| Compound | Symmetry | Method | Result |
|---|---|---|---|
| NaZn2(SO3)2(OH)·H2O | P-1 | r2SCAN+rVV10 shifted to the HSE06 gap | photon energy hν at the 1 per micron onset of direct absorption 6.35 eV; computed offset of the absorption onset above the band gap 0.13 eV; photon energy hν at the 10 per micron onset of direct absorption 6.62 eV; direct absorption coefficient at 589 nm 0.00 per μm; ideal PCE at 0.5 μm absorber thickness (direct transitions only) 0.0 % |
| BaPbZn2F8 | I-4 | r2SCAN | hole effective mass in the ab plane 6.3 m0; mh* along c 2.1 m0 |
| Tl2AgMoCl6 | R-3m | r2SCAN+U+rVV10 | hull distance 10 meV/atom; density 5.13 g/cm^3; ΔHf (incl. SOC) -1.079 eV per atom |
| YMg2Sb2 | P-3m1 | r2SCAN+rVV10 | ε2 at 0.5 eV excluding the intraband (Drude) term 0.47; ε2 at 0.75 eV excluding the intraband (Drude) term 1.6; ε2 at 1 eV excluding the intraband (Drude) term 3.3; ε2 at 1.25 eV excluding the intraband (Drude) term 10; ε2 at 1.5 eV excluding the intraband (Drude) term 6.8; ε2 at 2 eV excluding the intraband (Drude) term 5.4 |
| Zr3NiPt2Ga2Al | Amm2 | r2SCAN | modulus of the gallium nuclear quadrupole coupling e²Qq/h 10.3 MHz; Ga NQR frequency ν_NQR (highest line) 5.15 MHz; electric field gradient Vzz at Al -0.78 ×10²¹ V/m²; EFG asymmetry (Al) 0.15; modulus of the aluminum nuclear quadrupole coupling e²Qq/h 2.77 MHz; Al NQR frequency ν_NQR (highest line) 0.827 MHz |
| La5O4(SeO3)2Br3 | C2/m | r2SCAN | electron band mass 2.40 m0 |
| Zr2NiIr3Si4 | P-4m2 | r2SCAN | formation enthalpy -0.9 eV per atom |
| C12H26Cl4N2O2Pt | P-1 | r2SCAN+rVV10 | average QTAIM charge of N -1.24 e; average QTAIM charge of H 0.07 e; average QTAIM charge of Pt 1.22 e; average QTAIM charge of C 0.29 e; average QTAIM charge of O -1.14 e; average QTAIM charge of Cl -0.45 e |